DFT results

| crystal | case | theory | remark | result |
|---|---|---|---|---|
| freestanding (001)-oriented Hf₀.₅Zr₀.₅O₂ thin film 7 cation layers thick, cut from the ferroelectric orthorhombic Pca2_1 phase | c-axis bulk polarization, alternating hafnium and zirconium planes, uncovered surfaces, face polarity assigned as cut | HSE06 on r²SCAN+rVV10 geometries | not checked against measurements; the film left that phase as it relaxed, and what it became depends on the search | surface excess energy per unit area relative to the parent crystal, averaged over both sides 1.290 J/m^2; E − E(bulk monoclinic P21/c) 371.3 meV per cation; electron potential energy in vacuum outside the positive polar surface minus that outside the negative one 0.08 eV |
| a free-standing (0001) film of 6 cation layers cut from wurtzite (P63mc) AlN | 2×2 cell, with 1 × (NH2⁻ added on the positive face and H⁺ added on the negative face) per 33 Å² cell | PBEsol on r²SCAN+rVV10 geometries | not checked against measurements; unsure, as the film's gap is nearly or fully closed in r2SCAN+rVV10; without spin, though a triplet is lower in r2SCAN+rVV10; includes the effect of the field from its faces' net charge; it may have no barrier to the lower form; only metastable | slab energy in excess of the bulk crystal and free NH₃ at 0 K, divided by the total area of both surfaces 2.401 J/m^2; energy with respect to bulk wurtzite (P63mc) and gas-phase NH₃ at 0 K 416.2 meV per cation |
| unsupported (110) nanosheet of 12 cation layers taken from cubic rock-salt GaN (Fm-3m) | no adsorbates | one-shot HSE06 on r²SCAN+rVV10 orbitals and geometries | not checked against measurements; the film's outer layers changed phase; it may have no barrier to the lower form; only metastable | surface excess energy per unit area relative to the parent crystal, averaged over both sides 1.271 J/m^2 |
| freestanding (001)-oriented HfO₂ thin film 6 cation layers thick, cut from the ferroelectric orthorhombic Pca2_1 phase | polar axis along c, under -3% biaxial strain, clean surfaces labeled by the as-cut polarization | HSE06 on r²SCAN+rVV10 geometries | not checked against measurements; the film left that phase as it relaxed, and what it became depends on the search | surface excess energy per unit area, averaged over both sides and referenced to the equally strained crystal 1.207 J/m^2; E_rel (ref. bulk m-phase, P21/c, at zero strain) 485.5 meV per cation |
| unsupported (0001) nanosheet of 6 cation layers taken from the wurtzite polymorph of ZnO (P6_3mc) | cell: 2×2, cell area: 36 Å², adsorbates per cell: 3 × (F⁻ on positive face + H⁺ on negative face) | r²SCAN on r²SCAN+rVV10 geometries | not checked against measurements; unsure, as the film's gap is nearly or fully closed in r2SCAN+rVV10; includes the effect of the field from its faces' net charge | slab energy in excess of the bulk crystal and free HF at 0 K, divided by the total area of both surfaces 0.582 J/m^2; energy with respect to bulk wurtzite (P63mc) and gas-phase HF at 0 K 109.4 meV per cation |
| freestanding (011)-oriented ZrO₂ thin film 8 cation layers thick, cut from the ferroelectric orthorhombic Pca2_1 phase | top and bottom surfaces each with 1 NH replacing oxygen per 38 Å² cell, polar direction c | LDA on r²SCAN+rVV10 geometries | not checked against measurements; includes the effect of the field from its faces' net charge; it may have no barrier to the lower form; only metastable | surface excess energy per unit area, averaged over the top and bottom surfaces and referenced to the crystal and free NH₃ and H₂O at 0 K 2.222 J/m^2; E_form referenced to monoclinic P21/c bulk and free molecular NH₃ and H₂O at 0 K 695.9 meV per cation |